TiGaAl(001) slab in I4_1/amd, 12.0 Å thin film by r2SCAN meta-GGA => average nearest-neighbor distance ⟨d_NN⟩ 2.698 Å, z_max − z_min of the slab's atomic positions 10.33 Å, minimum nearest-neighbour distance 2.661 Å